Calculated properties

## NaAgFeBr4 (space group P2/m)
WC results
remark: doubtful: it includes the strain energy of another functional's geometry
ΔH_mix relative to Ag2FeBr4 (Cmmm) and Na2FeBr4 (Cmmm): 9.649 meV atom⁻¹